{"compound": "gaseous RhH(Me-amd)(PH2)(CO)2", "system": "Me-amd: N,N'-dimethylacetamidinate", "method": "ωB97X-D3(BJ)", "μ [D]": 2.70}
{"compound": "gaseous Mg2(tBu)4", "system": "from the crystal with space group P21/c, 4 formula units per primitive cell", "method": "rev-vdW-DF2", "μ [D]": 3.98, "average magnesium–carbon bond length [Å]": 2.254, "average bridged Mg–Mg distance [Å]": 2.651}
{"compound": "gaseous HfH3Cl", "method": "ωB97X-D3(BJ)", "μ [D]": 0.52}
{"compound": "gaseous Co(CH3CH(CH3)O)(acac)", "system": "acac: acetylacetonate", "method": "ωB97X-D3(BJ)", "μ [D]": 3.91}
{"compound": "gaseous RuH2(O)F2", "method": "ωB97X-D3(BJ)", "remark": "a species has a lower, rearranged form", "μ [D]": 3.32}
{"compound": "gaseous Nb(CH2)(CH3)2Cl2", "method": "ωB97X-D3(BJ)", "remark": "a species has a lower, rearranged form", "μ [D]": 0.62}
{"compound": "gaseous Fe(C14H14O2) (C14H14O2 has SMILES c1cc2[c-](c1)COCc1ccc[c-]1COC2)", "system": "from the crystal, s.g. P21/c, 8 f.u./primitive cell", "method": "rev-vdW-DF2", "μ [D]": 1.94, "average iron–carbon bond length [Å]": 2.020}
{"compound": "gaseous RuH(hfac)(CO)2", "system": "name: dicarbonyl(hexafluoroacetylacetonato)hydridoruthenium", "method": "ωB97M-V without VV10//ωB97X-D3(BJ)", "dipole moment μ [D]": 0.65}
{"compound": "gaseous Nb((CH3)3CNH)(N(CH3)2)3(CH3O)", "method": "ωB97X-D3(BJ)", "μ [D]": 0.62}
{"compound": "gaseous Pt(SiHCl2)(CH3)(cod)", "system": "cod: 1,5-cyclooctadiene", "method": "ωB97X-D3(BJ)", "μ [D]": 6.90}
{"compound": "gaseous Ru(cyclo[CH2CH2CHCHCH2CHCHCH])(CH2CHCH2)2", "method": "ωB97X-D3(BJ)", "μ [D]": 1.18}
{"compound": "gaseous Cu3(C9H15N2)3 (C9H15N2 has SMILES CC(C)c1cc(C(C)C)[n-]n1)", "system": "from the crystal with space group P21/c, 4 formula units per primitive cell", "method": "rev-vdW-DF2", "μ [D]": 0.07, "average copper–nitrogen bond length [Å]": 1.842}
{"compound": "gaseous Hf(CH3N(CH3)NH)F3", "method": "ωB97X-D3(BJ)", "μ [D]": 5.14}
{"compound": "gaseous Pt(N(CH3)2)(CH3)2Cp", "method": "ωB97X-D3(BJ)", "μ [D]": 2.41}
{"compound": "gaseous Cr(C6H5F)(CO)3 (C6H5F has SMILES Fc1ccccc1)", "system": "from the crystal, s.g. P21/c, 4 f.u./primitive cell", "method": "rev-vdW-DF2", "μ [D]": 5.53, "lowest normal-mode frequency (harmonic) [cm⁻¹]": 16, "average chromium–carbon bond length [Å]": 2.082}
{"compound": "gaseous NbCl5(NMe3)", "system": "name: pentachloro(trimethylamine)niobium", "method": "ωB97M-V without VV10//ωB97X-D3(BJ)", "dipole moment μ [D]": 4.69}
{"compound": "gaseous Sc(CH3O)CpCl", "method": "ωB97X-D3(BJ)", "μ [D]": 3.81}
{"compound": "gaseous Sc(CH3NCH2)(N(CH3)2)2", "method": "ωB97X-D3(BJ)", "μ [D]": 0.98}
{"compound": "gaseous RhH(C2H4)(acac)(SH)", "system": "acac: acetylacetonate", "method": "ωB97X-D3(BJ)", "μ [D]": 4.49}
{"compound": "gaseous RhCp(vtms)", "system": "name: (cyclopentadienyl)(vinyltrimethylsilane)rhodium", "method": "ωB97M-V without VV10//ωB97X-D3(BJ)", "dipole moment μ [D]": 0.90}
{"compound": "gaseous Fe(C9H10BN6)2 (C9H10BN6 has SMILES c1cnn([BH-](n2cccn2)n2cccn2)c1)", "system": "from the crystal with space group P21/c, 4 formula units per primitive cell", "method": "rev-vdW-DF2", "μ [D]": 0.00, "average iron–nitrogen bond length [Å]": 1.938}
{"compound": "gaseous MoClI4", "method": "ωB97X-D3(BJ)", "μ [D]": 0.85}
{"compound": "gaseous Zr(C7H15N2O)4 (C7H15N2O has SMILES CCN(C)C([O-])=NC(C)C)", "system": "derived from a hypothetical crystal (space group P21/c, 4 formula units per primitive cell) with the packing of the Hf analogue", "method": "rev-vdW-DF2", "μ [D]": 0.82, "average zirconium–oxygen bond length [Å]": 2.211, "average zirconium–nitrogen bond length [Å]": 2.308}
{"compound": "gaseous Mo(C2H5)(EtCp)2I", "method": "ωB97X-D3(BJ)", "μ [D]": 6.27}